Calculated properties

formula  space group  system  method  remark  isotropic component of the ¹⁸³W hyperfine interaction [MHz]
rutile titania  -  substitutional W on the Ti site, charge +1, spin 1/2, about D2h symmetry, nucleus: W with 6 O at 1.91 to 1.98 Å, part of the defect and with the most spin  PBEsol on HSE06 geometries  transition-metal guests' couplings missed their lab check; much of the isotropic part may be the PAW potential's error; the PAW potential made test molecules' isotropic parts too large; the orbital term is left out, and may be large; the isotropic part lacks core polarization  -21.1
4H-silicon carbide  -  substitutional W on the Si site, 4H polytype, charge 0, spin 1, on the quasi-cubic site of Si, about C3v symmetry, nucleus: W with 4 C at 2.02 to 2.07 Å, part of the defect and with the most spin  PBEsol on HSE06 geometries  transition-metal guests' couplings missed their lab check; much of the isotropic part may be the PAW potential's error; the PAW potential made test molecules' isotropic parts too large; the orbital term is left out, and may be large; the isotropic part lacks core polarization  -56.9
m-hafnia  -  substitutional W on the Hf site, charge +1, spin 1/2, about C1 symmetry, nucleus: W with 7 O at 1.91 to 2.21 Å, part of the defect and with the most spin  DFT-HSE06  transition-metal guests' couplings missed their lab check; much of the isotropic part may be the PAW potential's error; the PAW potential made test molecules' isotropic parts too large; the orbital term is left out, and may be large; the isotropic part lacks core polarization; in a test radical the isotropic part was over 25% off the all-electron value  -175
corundum (aluminum oxide)  -  W interstitial defect, charge +1, spin 1/2, about Ci symmetry, nucleus: W with 6 O at 2.13 to 2.15 Å and 2 Al at 2.28 Å, part of the defect and with the most spin  PBEsol on HSE06 geometries  transition-metal guests' couplings missed their lab check; much of the isotropic part may be the PAW potential's error; the PAW potential made test molecules' isotropic parts too large; the orbital term is left out, and may be large; the isotropic part lacks core polarization  -126
β-gallium(III) oxide  C2/m  substitutional W on the Ga site, charge +2, spin 1/2, on the Ga site with 6 O at a mean 2.00 Å, about Cs symmetry, nucleus: W with 6 O at 1.91 to 2.07 Å, part of the defect and with the most spin  DD-PBE0 on HSE06 geometries  transition-metal guests' couplings missed their lab check; much of the isotropic part may be the PAW potential's error; the PAW potential made test molecules' isotropic parts too large; the orbital term is left out, and may be large; the isotropic part lacks core polarization  -163
InGaZnO4  P2/m  W on In's site next to a vacancy of In, Ga and Zn ordered in rows, charge +1, spin 1/2, on the In site with 6 O at a mean 2.19 Å and the In site with 6 O at a mean 2.19 Å, about C1 symmetry, nucleus: W with 6 O at 1.80 to 2.17 Å, part of the defect, 5.23 Å from the atom with the most spin  DFT-HSE06  transition-metal guests' couplings missed their lab check; the PAW potential made test molecules' isotropic parts too large; the isotropic part lacks core polarization; in a test radical the isotropic part was over 25% off the all-electron value  -0.03